Simulation summary

HSE06-D3(BJ)//r2SCAN+rVV10 run on amorphous SiO2 with 4.1 OH per nm², reaction [C7H5O2]* + MoO2Cl2 → Cl* + [C7H5O2]MoO2Cl at a full inhibitor layer of benzoic acid (bound by PhCOOH + OH* → C7H5O2* + H2O; 3.4 per nm²), 1.45 nm² cell (remark: not checked against measurements; a higher saddle may lie on the way; from a constrained structure, not a true saddle; one patch of a glass that a learned potential made; the slab has a lower form) finished: transition-state energy (relative to the separated reactants) = 1.01 eV, activation barrier (from the adsorbed state) = 1.58 eV
RPBE//r2SCAN+rVV10 run on (110)-oriented W with a (2×1) superstructure of O in threefold hollows (one O per two surface W atoms), reaction MoO2Cl2 → MoOCl2* + O*, slab cell with a surface area of 1.13 nm² (remark: r2SCAN+rVV10 missed its lab check on barriers; a higher saddle may lie on the way; a structure isn't fully relaxed; the path was followed in a higher electronic state) finished: transition-state energy (relative to the separated reactants) = -0.13 eV
r2SCAN+rVV10 run on clean Cu(111), reaction Hf(MeCp)2Me2 → C14H19Hf* + H* (by C-H scission; Hf(MeCp)2Me2 = dimethylbis(methylcyclopentadienyl)hafnium) at a full inhibitor layer of butanethiol (bound by BuSH → C4H9S* + ½ H2; 6.1 per nm²), slab cell with a surface area of 1.48 nm² (remark: not checked against measurements; a surface atom is drawn up, over an unknown barrier; from a constrained structure, not a true saddle) finished: transition-state energy (relative to the separated reactants) = 3.72 eV, activation barrier (from the adsorbed state) = 4.19 eV, shift of the transition-state energy by the inhibitor (inhibited less uninhibited surface, each at its best site) = 3.61 eV
ωB97M-V//r2SCAN+rVV10 run on a-HfO₂ with 6.7 F/nm², reaction F* + MoO2Cl2 → MoO2FCl2* (bound by one of its O in the place of that F), slab cell with a surface area of 1.19 nm² (remark: r2SCAN+rVV10 missed its lab check on barriers; a lower path may exist; one patch of a glass that a learned potential made; the slab has a lower form) finished: transition-state energy (relative to the separated reactants) = -0.23 eV
r2SCAN+rVV10 run on clean Ru(0001), reaction HfCl4 → HfCl3* + Cl* at a full inhibitor layer of benzenethiol (bound by PhSH → C6H5S* + ½ H2; 1.9 per nm²), less one molecule per cell,, slab cell with a surface area of 1.57 nm² (remark: not checked against measurements) finished: transition-state energy (relative to the separated reactants) = -2.74 eV, activation barrier (from the adsorbed state) = 0.23 eV, shift of the transition-state energy by the inhibitor (inhibited less uninhibited surface, each at its best site) = 0.08 eV, reaction energy (from the separated reactants to the adsorbed products) = -2.87 eV
r2SCAN+rVV10 run on TiN(100) (clean surface), reaction [CH3O3S]* + Ru(tmm)(CO)3 → [CH3O3S]Ru(tmm)(CO)2* + CO (Ru(tmm)(CO)3 = tricarbonyl(trimethylenemethane)ruthenium) at a full inhibitor layer of methanesulfonic acid (bound by MeSO3H → CH3SO3* + ½ H2; 5.6 per nm²), slab cell with a surface area of 1.78 nm² (remark: not checked against measurements) finished: transition-state energy (relative to the separated reactants) = 1.48 eV, reaction energy (from the separated reactants to the adsorbed products) = 1.18 eV, reaction energy (from the separated reactants to the separated products) = 1.33 eV
rev-vdW-DF2//r2SCAN+rVV10 run on clean Mo(110), reaction C4H10N* + H2 → BuNH2 + H* at a full inhibitor layer of butylamine (bound by BuNH2 → C4H10N* + ½ H2; 5.9 per nm²), slab cell with a surface area of 1.54 nm² (remark: r2SCAN+rVV10 missed its lab check on layers' densities and losses; a barrierless path may exist; a higher saddle may lie on the way) finished: transition-state energy (relative to the separated reactants) = 0.32 eV, largest barrier from a minimum on the path itself = 1.54 eV